First-principles data

crystal; symmetry; theory; calculated direct band gap [eV]
Y3US6; #11; HSE06 hybrid DFT; 0.25
CaAsO3; P1; r2SCAN meta-GGA; 3.38